beryllium diboride (Cmcm, #63)
functional: r2SCAN+rVV10
magnetic moment: 0.00 μB/atom

RuSi31 (I-43m)
functional: r2SCAN meta-GGA
magnetic moment: 0.00 μB/atom

Na₇Lu₈AgS₁₆ (R3̄m, #166)
functional: HSE06 hybrid DFT
magnetic moment: 0.00 μB/atom

Sr₂CuO₂Cl (R3̄m, #166)
functional: r2SCAN+rVV10
magnetic moment: 0.00 μB/atom

ScAu₂ (I4/mmm, #139)
functional: r2SCAN meta-GGA
magnetic moment: 0.00 μB/atom

BiGa15N16 (P3m1)
functional: r2SCANh
magnetic moment: 0.00 μB/atom